DFT results

r²SCAN predicts that BiSc$_{2}$O$_{2}$(101) surface [I4/mmm, No. 139] has an E$_{vac}$ − E$_{F}$ of 4.05 eV.
the bands' velocities (r²SCAN, with PBEsol's spin-orbit correction) predicts that YPtSn [Pnma, No. 62] has a plasma frequency (r2SCAN, with any SOC correction) of 3.61 eV.
Boltzmann equation in the hybrid HSE06 predicts that Sr$_{2}$Ge$_{3}$O$_{8}$ [P6$_{3}$mc, No. 186] has a κ$_{C}$/(κ$_{P}$ + κ$_{C}$) at 300 K (phonon BTE, HSE06) of 14.74 %, a HSE06 anisotropy ratio (max/min) of the lattice thermal conductivity at 300 K of 1.02, a lowest principal lattice thermal conductivity κ$_{lat}$ at T = 300 K with the HSE06 hybrid functional of 3.61 W m⁻¹ K⁻¹, a HSE06 average phonon linewidth-to-frequency ratio at 300 K of 3.3 % and an average κ$_{L}$ at 300 K (HSE06, BTE) of 3.64 W m⁻¹ K⁻¹.
r²SCAN+U gives La4Cu3MoO12 [P21/m] (remark: without scattering by spins) a κ$_{L}$ along a at 300 K (BTE, r2SCAN+U) of 1.47 W m⁻¹ K⁻¹, a r2SCAN+U phonon thermal conductivity in the b direction at 300 K from the Boltzmann transport equation of 2.24 W m⁻¹ K⁻¹, a c-axis lattice thermal conductivity at 300 K from the Boltzmann transport equation with r2SCAN+U of 1.65 W m⁻¹ K⁻¹, a largest eigenvalue of κ$_{lat}$ (r2SCAN+U, phonon BTE, T = 300 K) of 2.24 W m⁻¹ K⁻¹ and an average κ$_{L}$ at 300 K without isotope scattering (r2SCAN+U, phonon BTE) of 1.79 W m⁻¹ K⁻¹.
r²SCAN+rVV10 predicts that AgZn$_{2}$GaS$_{4}$ [I$\bar{4}$, No. 82] has a magnetic moment of 0.00 μB per atom.
HSE06 predicts that ilmenite-type CuVO$_{3}$ [R$\bar{3}$, No. 148] has a computed E$_{gap}$ of 1.45 eV.
r²SCAN gives LaRh$_{6}$Si$_{4}$ [P$\bar{6}$m2, No. 187] a volume per atom of 14.8 Å³ per atom.
r²SCAN gives NdRhCu(101) surface [Imma, No. 74] a surface energy of 1.40 J/m2.
r²SCAN predicts that YPtBr [P$\bar{3}$m1, No. 164] has a magnetic moment of 0.00 μB per atom.
Boltzmann equation in r²SCAN, with Cr's mass set to 192.2 gives Sc$_{3}$CrO$_{6}$ [R$\bar{3}$, No. 148] (temperature: 300, mass of: Cr, mass: 192.2) (remark: without scattering by spins) a κ$_{l}$,b (300 K, BTE, r2SCAN, mass substitution on one element) of 14.95 W m⁻¹ K⁻¹ and a κ$_{L}$ along c at 300 K (r2SCAN BTE, mass of one atomic species changed) of 13.90 W m⁻¹ K⁻¹.
phonons alone in PBEsol, with the spins held in order, at 300 K predicts that D019 Fe3Ge [P63/mmc] has an electronic mean free path ℓ (300 K, phonon scattering only) of 8.9 nm and a phonon contribution to the electrical resistivity at 300 K of 19.37 μΩ·cm.
HSE06 predicts that Ba2CaP2 [P21/c] has a lattice contribution to the thermal conductivity at 300 K, maximum over all directions (Boltzmann transport, HSE06) of 0.93 W m⁻¹ K⁻¹.